DFT results

crystal; space group; theory; remark; mixing enthalpy with respect to Fm3̄m CoSi₂ and Fm3̄m CoGe₂ [meV per atom]
Co4Si3Ge5; P-43m; LAK; doubtful: it includes the strain energy of another functional's geometry; 45.98